crystal  symmetry  system  functional  remark  result
amorphous In₂O₃  -  O atom (of a hydroxyl; neighbours In at 2.22 Å (which has 5 O), In at 2.30 Å (6 O), In at 2.38 Å (6 O); H at 0.980 Å; 0.98 Å from the defect) at interstitial H (charge +1; as a hydroxyl; nearest metals In at 2.4 Å, In at 2.6 Å, In at 2.7 Å, In at 2.9 Å and In at 3.0 Å), 1 eV broadening, energy scale calibrated to ZnO's measured peak  r2SCAN with a full core hole  such values missed their lab check; a learned potential made the glass  O K-edge absorption onset at a cross section of 0.25 Mb 533.00 eV; O K-edge absorption centroid position in the 528–548 eV window 539.15 eV; O K-edge XAS peak position (1st of 2 peaks) 537.4 eV; position of the 2nd of 2 oxygen K-edge absorption peaks 546.4 eV
a-Y₂Si₂O₇  -  reaction Si-O + NH3 → Si-NH2 + H-O of one molecule with one Si-O bond, at one 1.67 Å bond picked as typical, with the attacked Si bonded to 4 O, and the leaving O to 2 Si at an angle of 123° to the bond  r2SCAN+rVV10  a learned potential made the glass; other bonds change too  zero-point vibrational energy correction for the pre-reactive complex with respect to the separated molecule and glass 0.17 eV; ΔE_ZPE for the reaction (starting from the free gas and the empty glass) 0.17 eV
non-crystalline In–Ga–Zn oxide with [In]:[Ga]:[Zn] = 4:1:1  -  O atom (bonded to 2 In and 2 Ga; 3.96 Å from the defect) at an O vacancy holding two H (charge 0; as two H on metals; the missing O was bonded to 3 In and 1 Zn; nearest metals In at 2.2 Å, Zn at 2.2 Å, In at 2.3 Å, In at 2.5 Å and Ga at 3.2 Å)  HSE06 on r2SCAN geometries  such values missed their lab check; a learned potential made the glass; the sign means little, as η is near 1  ¹⁷O quadrupolar coupling constant C_Q -3.57 MHz
vapor-phase conversion of SiHCl(CH₃)₂ and Al(CH₃)₃ into SiH(CH₃)₃ and Al(CH₃)₂Cl by exchange of ligands  -  -  ωB97M-V//ωB97X-D3(BJ)  not checked against measurements  heat of reaction ΔH at 298 K -65.9 kJ/mol; reaction Gibbs free energy (T = 100 °C, p = 1 bar) -63.1 kJ/mol; reaction Gibbs free energy (T = 200 °C, p = 1 bar) -62.7 kJ/mol; reaction Gibbs free energy (T = 300 °C, p = 1 bar) -62.2 kJ/mol; reaction Gibbs free energy (T = 400 °C, p = 1 bar) -61.8 kJ/mol
antiparallel bilayer of GaSe-type InS with its upper layer shifted 7/12 of the cell's long diagonal from AbbA AccA stacking  -  sites lettered from the bottom, anions in capitals, AbbA BaaB is at 1/3  r2SCAN+rVV10  not checked against measurements  energy relative to AbbA BaaB stacking 15.14 meV per unit cell; interlayer spacing d (between the facing atomic planes) 3.085 Å
vapor-phase conversion of MoOCl₃ and SiH₂Cl₂ into MoH(O)Cl₂ and SiHCl₃ by exchange of ligands  -  -  ωB97X-D3(BJ)  -  Mo–Cl bond distance (reacting bond, first reactant) 2.24 Å; Mayer's bond order for the reacting molybdenum-chlorine bond in the first-listed reactant 1.09; Hirshfeld stockholder charge of the first reactant's molybdenum atom 0.76 e; second reactant's reacting Si–H bond length 1.47 Å; Mayer bond order (MBO) of the reactive Si–H bond in the second reactant 0.94; silicon partial charge in reactant 2 (Hirshfeld scheme) 0.35 e
splitting of adsorbed CH₃CH(CH₂)CH₃ into adsorbed CH₃C(CH₂)CH₃ and one hydrogen adatom on the Al-terminated (001) face of theta-phase CuAl₂ precovered with nitrogen at an areal density of 8.2 atoms/nm²  -  1.46 nm² cell  r2SCAN+rVV10//rev-vdW-DF2  the same calculation in rev-vdW-DF2 missed its lab check on clean surfaces' barriers; the surface itself rearranges; the layer rearranges into a higher form than its reference, and a lower one may exist; the layer rearranges into a lower form than its reference; the layer has a lower arrangement that the search missed; the search may have missed a lower arrangement of the layer; may include a further rebuilding of the surface  reverse E_a relative to isolated adsorbed products 1.05 eV
otherwise H-terminated 4H-SiC(0001̄)  -  reaction BH3(g) → BH2* + H* (dissociative adsorption) at two neighbouring top atoms (bare C and bare C), 0.98 nm² cell  HSE06-D3(BJ)//r2SCAN+rVV10  not checked against measurements; its electronic state is in doubt  energy of adsorption before reaction, with negative values for bound states -1.09 eV
polar orthorhombic (Pca21) Hf0.5Zr0.5O2 with N on 3.12% of the anion sites and compensating vacancies on 1.56% of the O sites  -  clamped to the polar phase's (111) plane at -2% biaxial strain, in its own lowest orientation, one quasi-random Hf16Zr16O61N2 cell  PBEsol  not checked against measurements  energy referenced to the polar Pca21 film -0.1 meV per formula unit
single Ni adatom on the Mo(211) surface  -  -  transition-state theory on r2SCAN+rVV10  this method missed its lab check on barriers; the program warned about an electronic state; the slab's magnetism may be an artefact; the prefactor is assumed, and may be tenfold off  exchange rate per path with a surface atom at 25 °C 3.2e-15 s⁻¹; exchange rate per path with a surface atom at 100 °C 8.6e-10 s⁻¹; exchange rate per path with a surface atom at 250 °C 0.0013 s⁻¹; exchange rate per path with a surface atom at 400 °C 3.6 s⁻¹
AuAl₂  Fm3̄m  nickel diffusion via vacancies, on Al's site, paired with a vacancy of Al, rich limits set by the pure elements or spontaneous vacancies, ignoring other compounds  r²SCAN  this method missed its lab check; an upper bound; diffusion in real samples may be far faster  activation energy of diffusion with equilibrium vacancies, Au-rich 1.93 eV; activation energy of diffusion with equilibrium vacancies, Al-rich 2.65 eV
the aqueous reaction HF + In(NH2)2(NH3)(NHIn(NH2)2(NH3)) → InF(NH2)2(NH3) + In(NH2)3(NH3)  -  undissociated molecules at 1 mol/L in pure water, no explicit solvent  DLPNO-CCSD(T)/CBS//B3LYP-D4 plus ωB97M-V/SMD solvation  checked against only a few measurements; the continuum hydrates HF too weakly  ΔG of reaction (25 °C) -69.7 kJ/mol
Ga-site vacancy close to the HfO₂/GaN(0001) interface  -  4.2 Å into the GaN from interface 2, the N face, (000-1), of GaN against HfO2, at a site bonded to 4 N  HSE06  one site in one model; the defect moves or rebonds away from this site; this method missed its lab check  effective U for charge state +1 -0.49 eV; effective U for charge state 0 0.32 eV
amorphous In-Zn mixed oxide with a molar In-to-Zn ratio of 1:1  -  O atom (bonded to 2 In and 2 Zn; 3.38 Å from the defect) at an O vacancy with one H 2.3 Å away (charge -1; as H on metal; the missing O was bonded to 1 In and 3 Zn; the metals nearest to the vacant site are In at 1.5 Å, Zn at 1.7 Å, Zn at 1.9 Å, Zn at 2.4 Å and Zn at 3.4 Å)  HSE06 on r2SCAN geometries  such values missed their lab check; a learned potential made the glass; it may ionize in a larger cell; metals trap two of the electrons, and in HSE06 such forms are almost never as stable as charge +1  ¹⁷O quadrupolar coupling constant C_Q 2.92 MHz
Si(100)-p(2×2) (clean, buckled dimers)  -  surface Si atom (bonded to 3 Si, and to I of the adsorbate; 0.4 Å below the adsorbate-free surface's top heavy atom; one of 3 alike) beside intact adsorbed TiI4, coverage 0.85 per nm²  r2SCAN+rVV10  at best metastable, as a reacted form is lower  min. Si-Si bond distance 2.34 Å; max. Si-Si bond distance 2.39 Å; distance from surface Si to the bonded I atom of the adsorbate 2.61 Å
(Na, Al)-codoped w-ZnO with Na on 25% and Al on 25% of cation sites  -  stress-free, one quasi-random Zn24Na12Al12O48 cell  LDA  not checked against measurements  a-axis lattice constant 3.235 Å; unit-cell edge c 5.115 Å
nitrided SiO₂ film on the Si(001) substrate  -  regular Si-Si bond with added H and OH (charge 0; 1.0 Å into the Si from the interface; nearest its centre are O at 1.0 Å, H at 1.4 Å and Si at 1.5 Å) in a stack  PBEsol on HSE06 geometries  atoms' shifts narrowly missed their lab check; one small model of the interface  defect-induced Si 2p BE shift in the initial-state approximation (one atom, 3.0 Å from the defect center) 0.04 eV; defect-induced Si 2p BE shift in the initial-state approximation (one atom, 3.5 Å from the defect center) 0.08 eV; defect-induced N 1s BE shift in the initial-state approximation (one atom, 3.5 Å from the defect center) -0.04 eV; defect-induced initial-state Si 2p binding-energy shift for one atom 3.7 Å from the defect center (lower-valued of 2 site types at that distance) -0.08 eV; defect-induced Si 2p XPS binding energy shift in the initial-state approximation for the one atom of the higher-valued of 2 types located 3.7 Å from the center of the defect 0.17 eV; defect-induced Si 2p BE shift in the initial-state approximation (one atom, 3.8 Å from the defect center) 0.01 eV
orthorhombic Sb2Se3  Pnma  Rh on Sb's site, on the 4c site with 5 Se neighbours at a mean 2.84 Å  DD-RSH-CAM  this charge state isn't settled  nearest-neighbor Rh-Se distance (charge state +2) 2.42 Å; Rh displacement from the ideal lattice site, charge state +2 0.40 Å; nearest-neighbor Rh-Se distance (charge state 0) 2.36 Å; Rh displacement from the ideal lattice site, charge state 0 0.30 Å; nearest-neighbor Rh-Se distance (charge state -1) 2.52 Å; Rh displacement from the ideal lattice site, charge state -1 0.28 Å
polar orthorhombic (Pca21) Hf0.5Zr0.5O2 with Sr on 3.12% of the cation sites and Ta on 6.25% of the cation sites  -  stress-free, one quasi-random Zr15Hf14Ta2SrO64 cell  r²SCAN  not checked against measurements  average high-frequency dielectric constant ε_∞ 4.90
amorphous Ga-Zn mixed oxide with a molar Ga-to-Zn ratio of 2:1  -  Ga atom (bonded to 4 O; 3.95 Å from the defect) at interstitial H (charge -1; as H on metal; nearest metals Ga at 1.7 Å, Ga at 1.8 Å, Zn at 2.7 Å, Zn at 3.0 Å and Ga at 3.1 Å)  r²SCAN  such values missed their lab check; a learned potential made the glass; usually not the lowest form at this charge  ⁷¹Ga quadrupolar coupling constant C_Q -25.6 MHz; quadrupole asymmetry parameter η 0.85
the reaction AlCpI2* → AlI2* + (Cp)* on Al-terminated D023-ZrAl3(110)  -  -  harmonic transition-state theory on optB88-vdW//rev-vdW-DF2  the same calculation in rev-vdW-DF2 missed its lab check on barriers  decadic logarithm of the forward rate coefficient in s⁻¹ at 200 °C 8.5; decadic logarithm of the forward rate coefficient in s⁻¹ at 300 °C 9.2; decadic logarithm of the forward rate coefficient in s⁻¹ at 400 °C 9.6; log10(k_rev/s⁻¹) at 300 °C, per site at unit coverages 7.8; log10 of the reactive sticking coefficient at 300 °C 0.0
a bilayer of SnSSe (Se-Sn-S from the bottom) on HfSe2 in AbC CaB stacking  -  sites lettered from the bottom, anions in capitals, strained to a common lattice  HSE06-D3(BJ) on r2SCAN+rVV10 geometries  not checked against measurements; sensitive to the layer spacing, which this method didn't relax  stacking energy relative to AbC AbC 128.42 meV per unit cell
Ru substituting for Ti at the coincidence interface of C54 TiSi2(001) with Ti-terminated TiN(111)  -  substituting on the most open Ti site, one solute atom per 1.38 nm², matched at 7:19 surface cells, rotated by 4.2°, TiN strained by -3.1% and -3.6%, with a the shortest axis and c the longest  r²SCAN  not checked against measurements; an idealized interface, with no sites tried inside the TiN; may not be fully relaxed; the host has moments that may be an artifact; the interface was relaxed in a higher electronic state  solute segregation energy, referenced to a substitutional site in bulk TiSi₂ (negative values favour segregation) -0.74 eV
HfZrO₄  Pc  (Al_Hf–Hᵢ) defect complex, polar orthorhombic phase, Hf and Zr in alternate (001) planes, charge +1, spin 1/2, about C1 symmetry, nucleus: Al with 6 O at 1.86 to 2.14 Å and 1 H at 2.13 Å, part of the defect, 2.14 Å from the atom with the most spin  HSE06  a lower, rearranged state exists; the isotropic part lacks core polarization  ²⁷Al Fermi contact coupling A_iso -13.1 MHz; axial part b of the aluminum-27 hyperfine interaction (A∥ = A_iso + 2b) 0.97 MHz
aqueous Sn(OH)₃-OSn(OH)₃ + HF₂⁻ reaction (Sn–O cleavage, SnO₂ cluster model)  -  4 further explicit waters, etchant at 1 mol/L, a path on which the metal first binds the new group  ωB97M-V/SMD//B3LYP-D4  this method missed its lab check; the metal has fewer neighbors than in many solids, so may react far more easily than its film; the metal may hold too few waters; ωB97M-V's barriers on metals are below measured ones; forms with a further bridge, which can be much lower, were left out  Gibbs free energy barrier at 25 °C (largest rise from the reactants or any preceding minimum) 52.1 kJ/mol; log₁₀(k_TST/s⁻¹) per bond (25 °C, [etchant] = 1 M) 3.7
Mo(OH)Cl₄(ads) → MoCl₄(ads) + OH(ads) on Mo₅Si₃(110) with Si termination  -  -  rev-vdW-DF2  this method missed its lab check  activation energy from the adsorbed reactant 0.28 eV
free-standing HfO₂ slab (parent phase: antipolar orthorhombic Pbca, orientation: (100), cation layers: 6)  -  indexed on a 10.0 × 5.2 × 5.0 Å cell, with 2 × (O replaced by 2 F) on each face per 26 Å² cell  PBEsol on r2SCAN+rVV10 geometries  not checked against measurements; the bare film is only metastable  ΔE_rxn per O exchanged for 2 F (clean-slab reference, HF consumed, H₂O formed, negative if favored) -2.325 eV
the reaction Co(tmeda)Cl2* + SiH3* → Co(tmeda)Cl* + SiH3Cl* on Si-terminated CoSi2(111)  -  tmeda: tetramethylethylenediamine  r2SCAN+rVV10//rev-vdW-DF2  the same calculation in rev-vdW-DF2 missed its lab check; only an estimate, as no saddle converged; the top lies below the separated reactants or products  transition-state energy relative to the separately adsorbed reactants 0.27 eV
bare amorphous Al2O3  -  C atom (bonded to 3 H and C; one of 2 alike) of intact adsorbed ZnEt2, coverage 0.90 per nm²  r2SCAN+rVV10  one small patch, and a learned potential made the glass; at best metastable, as a reacted form is lower; a bond of the surface opens  shortest C–H bond length 1.09 Å; maximum C–H bond length 1.10 Å; carbon–carbon bond length 1.53 Å; height above the topmost non-hydrogen atom of the adsorbate-free surface 0.8 Å
polar Pca2₁ ZrO₂ containing Pr on 6.25% of cation sites together with compensating O-site vacancies on 1.56% of O sites  -  stress-free, one quasi-random Zr30Pr2O63 cell, uniform polarization reversal with the polar and spacer layers swapping roles  r2SCAN+rVV10  -  mean anion shift relative to the cation sublattice 0.513 Å; average dynamical charge per anion along the switching path -1.97 e
Ta₅N₆  P6₃/mcm  Gaᵢ defect  optB86b-vdW on r2SCAN geometries  not checked against measurements  heat of solution of Ga from bulk gallium 3.00 eV
NbB₂  P6/mmm  Si_Nb defect  RPBE on r2SCAN geometries  not checked against measurements  heat of solution of silicon (references: bulk Si and bulk Nb) 4.59 eV